Calculated properties

## pyrochlore-type La2Zr2O7, Au incorporated on the Zr sublattice (AuZr), 1 out of 8
HSE06 results
computed gap between the highest occupied and lowest unoccupied levels: 1.677 eV
net spin magnetization integrated over the cell: 1 μ_B
highest spin magnetic moment among all atomic sites: 0.374 μ_B

## Ti4NbC3N2 (space group R-3m), vanadium incorporated on the Ti sublattice (site 1 of 2), 1 out of 16
r2SCAN results
D(E) averaged from about 0.4 eV below to about 0.4 eV above E_F: 0.320 states/eV per atom

## Ra2LuSbO6 (space group Fm-3m), neutral native Lu interstitial (Lu(i)), supercell of 30 atoms
HSE06 results
computed largest energy gap near the Fermi level: 2.919 eV
computed gap between the highest occupied and lowest unoccupied levels: 0.000 eV
highest spin magnetic moment among all atomic sites: 0.089 μ_B

## CrPt5 (space group Cmmm)
PBEsol+DMFT results
largest long-lived d-shell local moment in the paramagnetic state: 3.372 μ_B
maximum equal-time d-shell moment: 3.647 μ_B

## Ti8C3N2 (space group C2/m), Nb incorporated on the Ti sublattice (NbTi) (next to 3 C and 1 N), 1 out of 16
HSE06 results
D(E) averaged from about 0.4 eV below to about 0.4 eV above E_F: 0.357 states/eV per atom

## ordered In0.2Ga0.8N (space group P1)
r²SCAN+rVV10 results
computed electronic band gap: 1.36 eV
expt.: In0.2Ga0.8N (alloy, P63mc): band gap 2.4 eV (film, 298 K, n-type, corrected for Fermi energy using interpolated electron mass, resonant Raman scattering)

## ordered Cd0.5Hg0.5Se (space group I-42d), Br incorporated on the Se sublattice (BrSe), 1 out of 16
r²SCAN+SOC results
remark: doubtful: it includes the strain energy of another functional's geometry
energy of substitution: 0.07 eV

## Y5ScAl4 (space group P4/mmm)
PBEsol results
lowest zone-center optical phonon frequency (negative if imaginary): 65.16 cm^-1

## MgZrTa2O8 (space group P2), neutral Ta monovacancy (VTa) (site 1 of 2), supercell of 24 atoms
DD-r²SCANH results
computed gap between the highest occupied and lowest unoccupied levels: 1.070 eV
net spin magnetization integrated over the cell: 5 μ_B
highest spin magnetic moment among all atomic sites: 1.290 μ_B

## Sr4Cu2Al3 (space group C2/m), (010) facet, 4.0 Å thick film
optPBE-vdW results
work function φ: 2.67 eV

## stannite Cu2ZnGeS4 (space group I-42m), B substituting for Zn, 1 in 4
PET-MAD-S 1.6 (machine-learned potential) results
energy of substitution: 2.35 eV

## BSi2P (space group I-42d), Sb substituting for P, 1 in 16
HSE06 results
remark: doubtful: it includes the strain energy of another functional's geometry
energy of substitution: 1.93 eV

## LaZrGe (space group P4/nmm), neutral La monovacancy (VLa), supercell of 24 atoms
HSE06 results
D(E) averaged from about 0.4 eV below to about 0.4 eV above E_F: 0.847 states/eV per atom

## La6PdPt3Ge4 (space group C2)
r2SCAN results
ρ: 8.459 g/cm3
⟨d_NN⟩: 2.800 Å
a: 6.186 Å
lattice parameter b: 18.63 Å
length of lattice vector c: 6.186 Å
β angle of the conventional unit cell: 90.97 deg

## Ti5Se4 (space group I4/m), La incorporated on the Ti sublattice (LaTi) (7-fold site), x_La = 20%
r2SCAN results
length of lattice vector c: 3.659 Å
doped-site bond distance d_avg, averaged over the 7 nearest neighbours: 3.161 Å
volumetric strain based on volume per atom: 17.99 %

## Co5Pd (space group P-3m1)
MEAM (force field) results
K_0: 214 GPa